{"compound": "amorphous SiO2 with 4.1 OH per nm²", "system": "reaction O-H* + MoCl5 → O-MoCl4* + HCl at a full inhibitor layer of pinacolborane (bound by HBpin + H* → BC6H12O2* + H2; 2.8 per nm²), 1.45 nm² cell", "method": "HSE06-D3(BJ)//r²SCAN+rVV10", "remark": "not checked against measurements; one patch of a glass that a learned potential made; the reference layer relaxed to a lower form; the slab has a lower form", "apparent activation energy relative to the separated reactants [eV]": 1.68, "surface reaction barrier starting from the adsorbed state [eV]": 2.43, "shift of the transition-state energy by the inhibitor, inhibited less uninhibited surface, each at its best site [eV]": 2.19, "energy change of reaction from isolated reactants to adsorbed products [eV]": 1.42, "energy of the separated products relative to the separated reactants [eV]": 1.44}
{"compound": "NH2/NH-terminated amorphous Si3N4 (4.3 NH2/nm², 4.3 NH/nm²)", "system": "reaction N-H* + Ru(dmpd)2 → N-Ru(dmpd)* + Hdmpd (Ru(dmpd)2 = bis(2,4-dimethylpentadienyl)ruthenium) at a full inhibitor layer of acetic acid (bound by AcOH + NH2* → C2H3O2* + NH3; 4.3 per nm²), less one molecule per cell,, 1.16 nm² cell", "method": "optB88-vdW//r²SCAN+rVV10", "remark": "not checked against measurements; a spectator ligand has slipped on or left its metal; its edge-sharing tetrahedra may be unusually reactive; one patch of a glass that a learned potential made; the slab has a lower form", "apparent activation energy relative to the separated reactants [eV]": 1.90, "surface reaction barrier starting from the adsorbed state [eV]": 2.99, "shift of the transition-state energy by the inhibitor, inhibited less uninhibited surface, each at its best site [eV]": 1.85, "energy change of reaction from isolated reactants to adsorbed products [eV]": 0.85}
{"compound": "clean Ru(0001)", "system": "reaction Hf(MeCp)2Me(OMe) → Hf(MeCp)2(OMe)* + Me* (Hf(MeCp)2Me(OMe) = methoxo(methyl)bis(methylcyclopentadienyl)hafnium) at a full inhibitor layer of butanethiol (bound by BuSH → C4H9S* + ½ H2; 5.7 per nm²), 1.57 nm² cell", "method": "rev-vdW-DF2//r²SCAN+rVV10", "remark": "not checked against measurements; a surface atom is drawn up, over an unknown barrier; from a constrained structure, not a true saddle; the inhibitors move aside, over an unknown barrier", "apparent activation energy relative to the separated reactants [eV]": 6.29, "surface reaction barrier starting from the adsorbed state [eV]": 6.82, "shift of the transition-state energy by the inhibitor, inhibited less uninhibited surface, each at its best site [eV]": 7.49}
{"compound": "OH-terminated amorphous Al2O3 (7.2 OH nm⁻²)", "system": "reaction MoCl5 → MoCl4* + Cl* at a full inhibitor layer of 1,3-diisopropylimidazol-2-ylidene (bound by IiPr → IiPr*; 0.9 per nm²), 1.11 nm² cell", "method": "rev-vdW-DF2//r²SCAN+rVV10", "remark": "not checked against measurements; from a constrained structure, not a true saddle; one patch of a glass that a learned potential made; the slab has a lower form", "apparent activation energy relative to the separated reactants [eV]": -0.82, "surface reaction barrier starting from the adsorbed state [eV]": 1.06, "shift of the transition-state energy by the inhibitor, inhibited less uninhibited surface, each at its best site [eV]": 0.60}
{"compound": "clean W(110)", "system": "reaction HfCp(OMe)3 → Hf(C5H5)(OMe)2* + OMe* (HfCp(OMe)3 = (cyclopentadienyl)trimethoxohafnium) at a full inhibitor layer of (dimethylamino)trimethylsilane (bound by SiMe3(NMe2) → SiC5H14N* + ½ H2; 2.0 per nm²), 1.48 nm² cell", "method": "r²SCAN+rVV10", "remark": "not checked against measurements; from a constrained structure, not a true saddle; its electronic state is in doubt; the inhibitors move aside, over an unknown barrier", "apparent activation energy relative to the separated reactants [eV]": 1.35, "surface reaction barrier starting from the adsorbed state [eV]": 2.05, "shift of the transition-state energy by the inhibitor, inhibited less uninhibited surface, each at its best site [eV]": 4.66}